Simulation summary

We ran EAM (force field) on the (010) surface of PtAg (Pmmn) (thickness t = 7.1 Å) and found that its surface energy is 1.53 J/m².
We ran DFT (r2SCAN) on the (100) surface of Ta4AlSi (I422) (6.2 Å film) and found that its surface energy is 3.22 J/m².
When the (10-10) surface of Mg3Ag2Ga4Al2 (P-3m1) (thickness t = 7.6 Å) is calculated with MACE-MPA-0 (machine-learned potential), the surface energy is 0.84 J/m².
When the (11-20) surface of Mg2Pb3S4Se (R-3m) (thickness t = 8.0 Å) is calculated with optPBE-vdW (remark: doubtful: it includes the strain energy of another functional's geometry), the surface energy is 0.41 J/m².
We ran DFT (PBEsol) on the (010) surface of TaAu5 (Amm2) (thickness t = 8.4 Å) (remark: doubtful: the cells may differ in a second way, such as a distortion that only some of them made, so their differences needn't come from the stated change) and found that its surface energy is 1.29 J/m².
We ran DFT (PBEsol) on the (110) surface of CaIr2Sn2 (P4/nmm) (8.7 Å film) and found that its surface energy is 1.11 J/m².
We ran rev-vdW-DF2 on the (001) surface of Rh2B (Pnnm) (thickness t = 6.3 Å) (remark: doubtful: it includes the strain energy of another functional's geometry) and found that its surface energy is 2.82 J/m².
We ran DFT (PBEsol) on the (10-10) surface of Ir5Co (P-62m) (thickness t = 8.1 Å) (remark: not the ground state) and found that its surface energy is 3.32 J/m².
We ran OFR2 on the (100) surface of ZnAlNO (Pca21) (thickness t = 8.2 Å) (remark: doubtful: it includes the strain energy of another functional's geometry) and found that its surface energy is 1.68 J/m².
We ran MACE-MPA-0+D3(BJ) (machine-learned potential) on the (100) surface of K2LiScCl6 (I4/m) (thickness t = 13.8 Å) and found that its surface energy is 0.44 J/m².
When the (11-20) surface of TiCo2P2 (P-3m1) (thickness t = 3.6 Å) is calculated with DFT (r2SCAN), the surface energy is 1.75 J/m².
When the (010) surface of AgHg2InS4 (Cm) (6.2 Å film) is calculated with HSEsol (remark: doubtful: it includes the strain energy of another functional's geometry), the surface energy is 0.29 J/m².
We ran HISS on the (010) surface of In4AlP2As3 (Cm) (thickness t = 6.3 Å) (remark: doubtful: it includes the strain energy of another functional's geometry) and found that its surface energy is 0.77 J/m².
When the (001) surface of NbPtSi (Pnma) (11.0 Å film) is calculated with r2SCAN+rVV10 (remark: doubtful: it includes the strain energy of another functional's geometry), the surface energy is 2.61 J/m².
We ran DFT (PBEsol) on the (101) surface of Sc5Ir4In (P4/mmm) (thickness t = 9.2 Å) and found that its surface energy is 2.14 J/m².
We ran DFT (LDA) on the (010) surface of Mg2HgSe3 (Cc) (thickness t = 19.1 Å) (remark: doubtful: it includes the strain energy of another functional's geometry) and found that its surface energy is 0.43 J/m².
We ran optB88-vdW on the (010) surface of Ca2Cu2Ga (C2/c) (thickness t = 11.1 Å) (remark: doubtful: it includes the strain energy of another functional's geometry) and found that its surface energy is 1.19 J/m².
When the (11-20) surface of MnFeCoNi (P3m1) (thickness t = 6.1 Å) is calculated with PET-OMat-S (machine-learned potential), the surface energy is 2.54 J/m².
When the (100) surface of Nb2Pd (Fmmm) (thickness t = 3.6 Å) is calculated with mBEEF (remark: doubtful: it includes the strain energy of another functional's geometry), the surface energy is 2.29 J/m².
We ran DFT (PBEsol) on the (110) surface of pyrite-type magnesium ditelluride (Pa-3) (thickness t = 5.0 Å) and found that its surface energy is 0.44 J/m².
We ran SOGGA on the (11-20) surface of CuGePS (R3m) (thickness t = 7.5 Å) (remark: doubtful: it includes the strain energy of another functional's geometry) and found that its surface energy is 0.70 J/m².
When the (11-20) surface of HfZrN (P3m1) (8.1 Å film) is calculated with PET-OMat-S (machine-learned potential), the surface energy is 1.92 J/m².
We ran DFT (r2SCAN) on the (010) surface of SnZnGe2O6 (C2/c) (thickness t = 10.2 Å) and found that its surface energy is 0.71 J/m².
We ran DFT (PBEsol) on the (110) surface of Co4Ga3Ge (P4/mmm) (thickness t = 6.0 Å) and found that its surface energy is 1.47 J/m².